{"compound": "PtGe2", "space_group": "Pnnm", "method": "PBEsol", "density of states within about 0.2 eV of the Fermi level [states/eV per atom]": 0.360, "shear modulus (Hill average) [GPa]": 57.94, "Young's modulus (Hill average) [GPa]": 151.8, "Poisson's ratio (Hill average)": 0.310, "longitudinal speed of sound in a polycrystal [km/s]": 4.412, "transverse speed of sound in a polycrystal [km/s]": 2.315}
{"compound": "NiAs-type IrSn", "method": "PBEsol", "density of states within about 0.2 eV of the Fermi level [states/eV per atom]": 0.391, "mean Fermi velocity [10⁵ m/s]": 7.799, "shear modulus (Hill average) [GPa]": 59.48, "Young's modulus (Hill average) [GPa]": 160.2, "elastic constant C11 [GPa]": 208.0, "elastic constant C12 [GPa]": 148.1}
{"compound": "Ta1 W8", "space_group": "I4/mmm", "method": "PBEsol", "density of states within about 0.2 eV of the Fermi level [states/eV per atom]": 0.412}
{"compound": "Al1 Co2 Si2", "space_group": "P-3m1", "system": "biaxial ε_∥ = -2%, (0001) plane", "method": "WC", "density of states within about 0.2 eV of the Fermi level [states/eV per atom]": 0.270}
{"compound": "As1 B1 Ba1 Ir2", "space_group": "I4mm", "system": "[110], [001] shear strain component = +1.8%", "method": "PBEsol", "density of states within about 0.2 eV of the Fermi level [states/eV per atom]": 0.275, "energy relative to the unstrained cell [meV/atom]": 0.822, "shear stress [GPa]": 0.776}
{"compound": "Mg1 Mn1 Pd6", "space_group": "I4mm", "method": "BEEF-vdW", "density of states within about 0.2 eV of the Fermi level [states/eV per atom]": 0.903, "spin polarisation near the Fermi level [%]": -4.22, "largest spin moment on one atom [μB]": 4.001}
{"compound": "BaAg2Ga3", "space_group": "P6/mmm", "method": "rMGGAC", "density of states within about 0.2 eV of the Fermi level [states/eV per atom]": 0.321}
{"compound": "L12 ZrIr3", "space_group": "Pm-3m", "method": "PBEsol+SOC", "density of states within about 0.2 eV of the Fermi level [states/eV per atom]": 0.695}
{"compound": "Ag5 Cu3", "space_group": "P2/m", "system": "biaxial ε_∥ = -0.8%, (001) plane", "method": "PBEsol", "density of states within about 0.2 eV of the Fermi level [states/eV per atom]": 0.294, "energy relative to the unstrained cell [meV/atom]": 1.087, "mean in-plane stress, positive in tension [GPa]": -1.259}
{"compound": "hexagonal WC", "system": "biaxial ε_∥ = -0.75%, (11-20) plane", "method": "MS-PBEl", "density of states within about 0.2 eV of the Fermi level [states/eV per atom]": 0.142, "energy relative to the unstrained cell [meV/atom]": 3.337, "mean in-plane stress, positive in tension [GPa]": -6.680}
{"compound": "Ge2 Mo1 V2", "space_group": "P4/mbm", "method": "r²SCAN", "density of states within about 0.2 eV of the Fermi level [states/eV per atom]": 0.803}
{"compound": "A15 Ti3Ir", "space_group": "Pm-3n", "method": "LDA", "density of states within about 0.2 eV of the Fermi level [states/eV per atom]": 1.357}
{"compound": "Hf1 S3 Te1 Zr1", "space_group": "P3m1", "method": "MS-PBEl", "density of states within about 0.2 eV of the Fermi level [states/eV per atom]": 0.220}
{"compound": "Cl6 Ga1 Ta2", "space_group": "C2/m", "method": "r²SCAN+rVV10", "density of states within about 0.2 eV of the Fermi level [states/eV per atom]": 0.090}
{"compound": "In1 Mg1 Ni1 Pt1", "space_group": "F-43m", "method": "vdW-DF3-opt2", "density of states within about 0.2 eV of the Fermi level [states/eV per atom]": 0.507, "mean Fermi velocity [10⁵ m/s]": 6.794}
{"compound": "CoCu", "space_group": "P-3m1", "system": "at 15 GPa", "method": "LDA+SOC", "density of states within about 0.2 eV of the Fermi level [states/eV per atom]": 0.782, "largest spin moment on one atom [μB]": 1.490, "largest orbital moment on one atom, in size [μB]": 0.059}
{"compound": "Ba1 La1 O6 Ti2", "space_group": "P4/mmm", "system": "at p = 15 GPa", "method": "r²SCAN", "density of states within about 0.2 eV of the Fermi level [states/eV per atom]": 0.246}
{"compound": "As1 Se1 U1", "space_group": "P4/nmm", "measured": "ordered moment 1.5 μB (ZrSiS type, for U)", "method": "PBEsol", "density of states within about 0.2 eV of the Fermi level [states/eV per atom]": 1.893, "spin polarisation near the Fermi level [%]": 85.62, "largest spin moment on one atom [μB]": 2.120}
{"compound": "ordered ScSe0.2S0.8", "space_group": "R-3m", "method": "MS-PBEl", "density of states within about 0.2 eV of the Fermi level [states/eV per atom]": 0.562}
{"compound": "Pd1 Sc1 Ti1", "space_group": "P-62m", "system": "cell parameters taken from ScTiNi", "method": "HSE06", "density of states within about 0.2 eV of the Fermi level [states/eV per atom]": 0.441}
{"compound": "Ca6 Mg2 N1", "space_group": "Fm-3m", "method": "r²SCAN", "density of states within about 0.2 eV of the Fermi level [states/eV per atom]": 0.796}
{"compound": "Pd1 Sr3", "space_group": "P6322", "method": "r²SCAN+rVV10", "remark": "doubtful: the average over energy may be far from the value at the Fermi level itself, and can even change the other way", "density of states within about 0.2 eV of the Fermi level [states/eV per atom]": 0.570}
{"compound": "Bi2 Sn1 Ti6", "space_group": "P-62m", "method": "r²SCAN+SOC", "remark": "doubtful: the average over energy may be far from the value at the Fermi level itself, and can even change the other way", "density of states within about 0.2 eV of the Fermi level [states/eV per atom]": 0.705}
{"compound": "Mo1 Ti5", "space_group": "P6/mmm", "method": "r²SCAN+rVV10", "density of states within about 0.2 eV of the Fermi level [states/eV per atom]": 1.023}
{"compound": "Co3 Fe1 Ni4", "space_group": "Immm", "method": "MS-B86bl", "density of states within about 0.2 eV of the Fermi level [states/eV per atom]": 0.729, "spin polarisation near the Fermi level [%]": -61.54, "largest spin moment on one atom [μB]": 2.842}
{"compound": "MnP-type NiGe", "system": "[100], [001] shear strain component = +1.2%", "method": "PBEsol", "density of states within about 0.2 eV of the Fermi level [states/eV per atom]": 0.300, "energy relative to the unstrained cell [meV/atom]": 0.681, "shear stress [GPa]": 1.381}
{"compound": "O1 Se4 Y5", "space_group": "I4/m", "method": "WC", "density of states within about 0.2 eV of the Fermi level [states/eV per atom]": 0.530}
{"compound": "Al5 Co2 Cu2 Ni1", "space_group": "Cm", "method": "vdW-DF", "density of states within about 0.2 eV of the Fermi level [states/eV per atom]": 0.534}
{"compound": "Au1 Ni1 Sn1", "space_group": "P-62m", "system": "+1.6% (11-20) biaxial strain, out-of-plane dimension fixed", "method": "PBEsol", "density of states within about 0.2 eV of the Fermi level [states/eV per atom]": 0.566, "energy relative to the unstrained cell [meV/atom]": 6.544, "mean in-plane stress, positive in tension [GPa]": 3.753}
{"compound": "Ag1 Al2 Pd6", "space_group": "Fmmm", "system": "cell parameters taken from Pd6CuAl2", "method": "LDA", "density of states within about 0.2 eV of the Fermi level [states/eV per atom]": 0.349}
{"compound": "Ge1 Ni1 Ti1", "space_group": "P-62m", "system": "biaxial ε_∥ = -0.8%, (10-10) plane", "method": "optPBE-vdW", "density of states within about 0.2 eV of the Fermi level [states/eV per atom]": 0.668, "energy relative to the unstrained cell [meV/atom]": 1.365, "mean in-plane stress, positive in tension [GPa]": -1.982}
{"compound": "Cu1 F6 Mo1", "space_group": "R-3", "method": "GAM", "density of states within about 0.2 eV of the Fermi level [states/eV per atom]": 0.812, "spin polarisation near the Fermi level [%]": 100, "largest spin moment on one atom [μB]": 1.228}